Calculated properties

Within PBEsol, a V_C[0] center (next to 2 Ta and 4 Ti) in orthorhombic TaTiC (Imma, no. 74) (24-atom cell) is found to have an average outward displacement of the defect's nearest neighbors of 0.020 Å and a maximum atomic displacement in the host lattice of 0.069 Å.